With r2SCAN+rVV10, we obtain for single strontium atom on free-standing graphene with a divacancy whose 4 rim carbons each carry one H (at the transition state for passing through) (remark: the spin state depends on the k-mesh) a site-projected moment of Sr (Hirshfeld scheme) of 0.00 Bohr magnetons and a M_tot of 0 Bohr magnetons.
With r2SCAN+rVV10, we obtain for Sr (single atom) / free-standing pristine 1L 1T-HfSe2 (where it lands) (remark: the spin state depends on the k-mesh) a site-projected moment of Sr (Hirshfeld scheme) of 0.02 Bohr magnetons and a M_tot of 2 Bohr magnetons.